First-principles data

tetragonal TaVRu in P4/nmm, no. 129 | r2SCAN meta-GGA | CIELAB lightness: 81 | colour parameter a*: -1 | b* coordinate in CIELAB colour space: 1 | C* (CIELAB color): 1
orthorhombic Ba2Ag5Al5 in Pmmm, no. 47 | r2SCAN meta-GGA | CIELAB lightness: 82 | colour parameter a*: -1 | b* coordinate in CIELAB colour space: 2 | C* (CIELAB color): 2
orthorhombic Ba2Ir5B4 in Fmmm, no. 69 | r2SCAN meta-GGA | CIELAB lightness: 74 | colour parameter a*: 3 | b* coordinate in CIELAB colour space: 7 | C* (CIELAB color): 8
monoclinic LiBiSn2Se4 in P2/m, no. 10 | r2SCAN+rVV10 | CIELAB lightness: 79 | colour parameter a*: 3 | b* coordinate in CIELAB colour space: 4 | C* (CIELAB color): 5